When NaBiTi$_{2}$O$_{6}$ (space group R3) is calculated with GGA-PBEsol (remark: doubtful), the hole eff. mass (directional harmonic avg.) is 2.144 m0.
When MgGeO$_{3}$ (space group P2$_{1}$/m) (+3% uniaxial strain along [010]) is calculated with LMBJ (remark: doubtful), the hole eff. mass (directional harmonic avg.) is 4.103 m0.
When Y$_{2}$Si$_{2}$S$_{7}$ (space group C2/m) is calculated with GGA-PBEsol, the hole eff. mass (directional harmonic avg.) is 0.783 m0, the Hill-averaged shear modulus G$_{H}$ is 21.93 GPa, the Young's modulus (Voigt–Reuss–Hill average) is 57.48 GPa, the Poisson's ratio (Voigt–Reuss–Hill average) is 0.311 and the polycrystalline longitudinal elastic wave velocity v$_{l}$ is 5.232 km/s.
When RbCdCl2Br (space group P4/mmm) (+1% uniaxial strain along [001]) is calculated with EV93 (remark: doubtful), the hole eff. mass (directional harmonic avg.) is 0.645 m0.
We ran GGA-PBEsol on Li2O (space group Pnma) (+1.5% biaxial strain in the (100) plane) and found that its hole eff. mass (directional harmonic avg.) is 1.501 m0, its strain energy E$_{s}$ is 1.265 meV/atom and its half-trace of the in-plane stress tensor (compression negative) is 2.379 GPa.
When InGaZnO$_{4}$ (space group R3m) (+0.5% biaxial strain in the (10-10) plane) is calculated with mBJ (remark: doubtful), the hole eff. mass (directional harmonic avg.) is 1.798 m0.
When Ac$_{2}$O$_{3}$ (space group P$\bar{3}$m1) (-3% biaxial strain in the (0001) plane, other dimensions held) is calculated with r²SCAN, the hole eff. mass (directional harmonic avg.) is 1.107 m0, the strain energy E$_{s}$ is 34.87 meV/atom and the half-trace of the in-plane stress tensor (compression negative) is -10.61 GPa.
When Pb$_{3}$CdSSe$_{3}$ (space group Imm2) (-1% uniaxial strain along [100]) is calculated with GGA-PBEsol, the hole eff. mass (directional harmonic avg.) is 0.223 m0.
When C$_{6}$H$_{22}$F$_{4}$N$_{2}$Sn (space group P$\bar{1}$) is calculated with rVV10 (remark: doubtful), the hole eff. mass (directional harmonic avg.) is 5.640 m0.
When RbK2Cu3P2 (space group R-3m) (+2.25% uniaxial strain along [11-20], other dimensions held) is calculated with r2SCAN+rVV10, the hole eff. mass (directional harmonic avg.) is 0.778 m0, the strain energy E$_{s}$ is 1.813 meV/atom and the longitudinal stress in uniaxial tension (+) or compression (−) is 1.088 GPa.
When Ba$_{3}$Be$_{3}$As$_{2}$PH$_{3}$ (space group R3) (+2.4% biaxial strain in the (10-10) plane, other dimensions held) is calculated with GGA-PBEsol (remark: doubtful: two programs disagree under PBEsol), the hole eff. mass (directional harmonic avg.) is 0.940 m0 and the strain energy E$_{s}$ is 7.977 meV/atom.
We ran SOGGA on Ga$_{2}$Se$_{2}$Te (space group I4$_{1}$md) (-0.75% biaxial strain in the (001) plane) and found that its hole eff. mass (directional harmonic avg.) is 0.345 m0, its strain energy E$_{s}$ is 0.757 meV/atom and its half-trace of the in-plane stress tensor (compression negative) is -0.481 GPa.
We ran GGA-PBEsol on InYAl$_{2}$N$_{4}$ (space group P3m1) and found that its hole eff. mass (directional harmonic avg.) is 0.477 m0, its stiffness matrix element C11 is 233.5 GPa, its stiffness matrix element C12 is 94.66 GPa, its stiffness matrix element C13 is 107.8 GPa and its stiffness matrix element C33 is 258.8 GPa.
We ran r²SCAN on ordered Sc$_{0.5}$Ga$_{0.5}$Y$_{3}$N$_{4}$ (space group P3m1) (on the lattice of ScIn6GaN8) and found that its hole eff. mass (directional harmonic avg.) is 2.697 m0 and its optical transition energy (median) is 6.464 eV.
When Pb$_{2}$Hf$_{7}$O$_{16}$ (space group R$\bar{3}$) (+3.6% shear strain between [1-100] and [0001]) is calculated with GGA-PBEsol (remark: doubtful), the hole eff. mass (directional harmonic avg.) is 1.022 m0.
When BiNbO$_{4}$ (space group Cmc2$_{1}$) (+0.75% biaxial strain in the (001) plane) is calculated with GGA-PBEsol, the hole eff. mass (directional harmonic avg.) is 1.399 m0, the strain energy E$_{s}$ is 0.932 meV/atom and the half-trace of the in-plane stress tensor (compression negative) is 1.778 GPa.